Computed values

rev-vdW-DF2 gives an ordered monolayer of the carboxylic acid C3H6O2 (R-COOH → RCOO* + ½ H2, R = ethyl) on pristine Mo(110) (4.77 molecules per nm², 1 per cell) (remark: this kind of calculation missed its lab check; a carboxylate has bent over, and binds through its carbon too) a z_max(molecules) − z_max(uncoated surface), excluding H atoms of 3.8 Å.